First-principles data

formula  symmetry  system  method  remark  result
tetragonal TaRu  P4/mmm  at 8 GPa  WC  -  electronic DOS in a window of about ±0.2 eV centered on the Fermi energy 0.984 states/eV per atom; average band velocity magnitude at EF 5.026 10⁵ m/s
trigonal Ga₄N₂PAs  P3m1  P3m1 order with 20% unlike pairs  GAM  -  electronic DOS in a window of about ±0.4 eV centered on the Fermi energy 0.060 states/eV per atom
monoclinic C₇H₈N₄Te  P2₁  -1% biaxial strain in the (010) plane  r2SCAN+D3(BJ)  doubtful  electron band mass 4.27 mₑ
tetragonal Ti₅TaSb₂  P-4m2  +2% uniaxial strain along [001]  r2SCAN meta-GGA  -  E_strain 3.879 meV atom⁻¹; σ_uniaxial (tensile > 0) 3.482 GPa
NaSrRhF6  P312  +0.8% biaxial strain in the (0001) plane  r2SCAN meta-GGA  doubtful  electron band mass 4.86 mₑ
tetragonal In₄SbSe₃  I4/mmm  -  DFT (PBEsol)  -  electronic DOS in a window of about ±0.2 eV centered on the Fermi energy 0.363 states/eV per atom
tetragonal Sc₄WMn₅  P4/mmm  spins ferromagnetic  r2SCAN meta-GGA  -  calculated Eg 0.00 eV
triclinic PdAlCl₆  P-1  -  GAM  doubtful: it includes the strain energy of another functional's geometry  formation energy -0.63 eV per atom
Pb5SO8  P21/c  +2% biaxial strain in the (001) plane, other dimensions held  HSEsol+SOC  -  calculated smallest direct gap 3.211 eV
cubic CrFe₃  Pm-3n  -  LAK  -  calculated Eg 0.00 eV
V3MoN2  P3m1  -  MS1  -  average volume per atom 10.9 A^3/atom
tetragonal NpAsTe  P4/nmm  -  r2SCAN+SOC  -  electronic DOS in a window of about ±0.2 eV centered on the Fermi energy 0.931 states/eV per atom; largest single-site spin moment (m_max) 3.441 Bohr magnetons; largest magnitude of the atomic orbital moment μL 2.011 Bohr magnetons